{"formula": "Ba(OH)Cl·4H2O", "sg": "P-1", "xc": "r²SCAN+rVV10 shifted to the HSE06 gap", "long-wavelength refractive index": 1.55, "high-frequency relative permittivity": 2.42, "optical constant n at 589 nm": 1.57, "birefringence Δn at long wavelengths": 0.013, "birefringence at 589 nm": 0.014, "Abbe value": 63}